Formula, Symmetry, System, Functional, Adsorption energy of whole CH4 in r2SCAN [eV]
AlTa4S8, "R3m, rhombohedral", (01-12) face, r²SCAN, -0.10
Ir2Be2Zn, "I4/mmm, tetragonal", (110) face, r²SCAN, -0.10
Y2RuCu, Fm-3m, (111) surface, r²SCAN, -0.20